gas-phase dissociative ionization e⁻ + TiCpH3 → TiCpH2 + H⁺ + 2 e⁻ by PBE0-D3(BJ)//ωB97X-D3(BJ) (remark: not checked against measurements) -> thermochemical threshold energy at 0 K 15.89 eV
gas-phase ion-pair formation e⁻ + AlMe(OEt) → AlMe⁺ + OEt⁻ + e⁻ by CCSD(T)//ωB97X-D3(BJ) (remark: not checked against measurements) -> thermochemical threshold energy at 0 K 9.56 eV
the gas-phase dissociative ionization e⁻ + SiHMe(OEt) → SiH(OEt) + CH3⁺ + 2 e⁻ by r²SCAN-D4//ωB97X-D3(BJ) (remark: not checked against measurements) -> thermochemical threshold energy at 0 K 12.52 eV
O-atom loss on electron ionization of gaseous VO₂ (products: VO⁺ + O + 2 e⁻) by CCSD(T)//ωB97X-D3(BJ) (remark: not checked against measurements; some of this molecule's thresholds have a large triples correction) -> thermochemical threshold energy at 0 K 13.01 eV
the gas-phase dissociative electron attachment e⁻ + WO2Me2 → W(O)Me2 + O⁻ by r²SCAN-D4//ωB97X-D3(BJ) (remark: not checked against measurements; a ground state's spin is unsure) -> thermochemical threshold energy at 0 K 6.44 eV
gas-phase dissociative electron attachment e⁻ + Ru(cod)(CO)3 → Ru(CO)3⁻ + cod, cod: 1,5-cyclooctadiene by ωB97M-V//ωB97X-D3(BJ) (remark: not checked against measurements) -> thermochemical threshold energy at 0 K 0.92 eV
gas-phase dissociative ionization e⁻ + MgCp2 → MgCp⁺ + Cp + 2 e⁻ by B2GP-PLYP-D3(BJ)//ωB97X-D3(BJ) (remark: not checked against measurements) -> thermochemical threshold energy at 0 K 10.06 eV
the gas-phase dissociative electron attachment e⁻ + PCl2Br → PCl2 + Br⁻ by r²SCAN-D4//ωB97X-D3(BJ) (remark: not checked against measurements) -> thermochemical threshold energy at 0 K -0.71 eV
gas-phase dissociative electron attachment e⁻ + ZnMe(NC4H8) → ZnMe + NC4H8⁻, ligand: pyrrolidino by r²SCAN-D4//ωB97X-D3(BJ) (remark: not checked against measurements) -> thermochemical threshold energy at 0 K 2.25 eV
gas-phase dissociative electron attachment e⁻ + IrMeCl → IrCl + CH3⁻ by B2GP-PLYP-D3(BJ)//ωB97X-D3(BJ) (remark: not checked against measurements; a ground state's spin is unsure) -> thermochemical threshold energy at 0 K 2.73 eV
O-atom loss on electron ionization of gaseous GaO(OH) (products: Ga(OH)⁺ + O + 2 e⁻) by r²SCAN-D4//ωB97X-D3(BJ) (remark: not checked against measurements) -> thermochemical threshold energy at 0 K 12.88 eV
gas-phase dissociative ionization e⁻ + GaMeEt → GaMe + C2H5⁺ + 2 e⁻ by B2GP-PLYP-D3(BJ)//ωB97X-D3(BJ) (remark: not checked against measurements) -> thermochemical threshold energy at 0 K 9.29 eV
gas-phase dissociative ionization e⁻ + CH2=CF → CF + CH2⁺ + 2 e⁻, parent molecule: 1-fluorovinyl radical by CCSD(T)//ωB97X-D3(BJ) (remark: not checked against measurements) -> thermochemical threshold energy at 0 K 15.63 eV
gas-phase reaction e + NiOI → NiO + I⁺ + 2e by PBE0-D3(BJ)//ωB97X-D3(BJ) (remark: not checked against measurements; includes a large, rough spin-orbit shift) -> thermochemical threshold energy at 0 K 12.85 eV
the gas-phase dissociative ionization e⁻ + TaCl4(NMe2) → TaCl4⁺ + NMe2 + 2 e⁻ by ωB97M-V//ωB97X-D3(BJ) (remark: not checked against measurements) -> thermochemical threshold energy at 0 K 10.40 eV
dissociative (e,2e) ionization of gas-phase Rh(CO)(NH₃) to NH₃⁺ and neutral Rh(CO) by CCSD(T)//ωB97X-D3(BJ) (remark: not checked against measurements) -> thermochemical threshold energy at 0 K 11.57 eV
the gas-phase dissociative electron attachment e⁻ + CF3NF2 → CF3 + NF2⁻, parent molecule: pentafluoromethylamine by PBE0-D3(BJ)//ωB97X-D3(BJ) (remark: not checked against measurements) -> thermochemical threshold energy at 0 K 1.63 eV
gas-phase ion-pair formation e⁻ + NiCl2(SMe2) → NiCl(SMe2)⁺ + Cl⁻ + e⁻ by PBE0-D3(BJ)//ωB97X-D3(BJ) (remark: not checked against measurements) -> thermochemical threshold energy at 0 K 7.39 eV
gas-phase dissociative ionization e⁻ + IrCp(CO)(NMe3) → IrCp(CO) + NMe3⁺ + 2 e⁻ by B2GP-PLYP-D3(BJ)//ωB97X-D3(BJ) (remark: not checked against measurements; a ground state's spin is unsure) -> thermochemical threshold energy at 0 K 9.72 eV
gas-phase reaction e + MoSF₂ → MoF₂ + S⁺ + 2e by ωB97M-V//ωB97X-D3(BJ) (remark: not checked against measurements) -> thermochemical threshold energy at 0 K 14.89 eV
gas-phase dissociative electron attachment e⁻ + TiF4(SMe2) → TiF4⁻ + Me2S by PBE0-D3(BJ)//ωB97X-D3(BJ) (remark: not checked against measurements) -> thermochemical threshold energy at 0 K -1.03 eV
gas-phase dissociative ionization e⁻ + Sn(OEt) → Sn + OEt⁺ (rearranged) + 2 e⁻ by r²SCAN-D4//ωB97X-D3(BJ) (remark: not checked against measurements; an atom's spin-orbit lowering may be too small) -> thermochemical threshold energy at 0 K 9.48 eV
O-atom loss on electron ionization of gaseous CH₂CHO (products: C₂H₃⁺ + O + 2 e⁻), parent molecule: vinoxy radical by CCSD(T)//ωB97X-D3(BJ) (remark: not checked against measurements) -> thermochemical threshold energy at 0 K 13.99 eV
F-atom loss on electron ionization of gaseous TaFCl₄ (products: TaCl₄⁺ + F + 2 e⁻) by B2GP-PLYP-D3(BJ)//ωB97X-D3(BJ) (remark: not checked against measurements) -> thermochemical threshold energy at 0 K 12.42 eV